Calculated properties

| formula | space group | system | method | remark | result |
|---|---|---|---|---|---|
| MgGeP2O8 | C2/m | - | DFT-PBEsol | - | bulk modulus 93 GPa |
| InTiAl2Sb4 | I-4 | - | DFT (r2SCAN) | - | density 4.631 g/cm³; mean distance to the nearest neighbour 2.706 Å; lattice constant a 6.392 Å; lattice constant c 12.35 Å; mean distance from the Ti site to its 4 nearest neighbours 2.745 Å |
| VCu | Pmma | - | vdW-DF | - | density of states within about 0.2 eV of the Fermi level 0.871 states/eV per atom; mean Fermi velocity 3.163 10⁵ m/s |
| Ti2PdAg | P4/mmm | - | DFT-PBEsol | - | volume 16 Å³/atom |
| Hf2V3Mn | R-3m | - | PET-OMat-S (machine-learned potential) | - | lowest optical phonon at the zone centre (negative if imaginary) 124.3 cm⁻¹ |
| BaTa2P2 | I4/mmm | - | DFT (r2SCAN) | - | volume 22 Å³/atom |
| ZrNbSb | I4/mmm | (100) in-plane biaxial strain of -2% | hybrid DFT (HSE06) | - | theoretical band gap 0.0 eV |
| MgLu3O | Pm-3m | (111) in-plane biaxial strain of +3% | DFT (r2SCAN) | without LO-TO splitting | top optical phonon 327 cm-1 |